Compound	Symmetry	Theory	Crystal cohesive energy [eV per atom]
marcasite-type ruthenium diarsenide	Pnnm, No. 58	DFT (r2SCAN)	4.46